DFT results

r²SCAN gives the LaSm2Th4N7(01-18) surface (space group R-3m, #166) a surface energy of 1.3 J/m2. r²SCAN predicts that LaYTi2O5S2 (space group I4mm, #107) has a net magnetic moment μ of 0.0 μB/atom.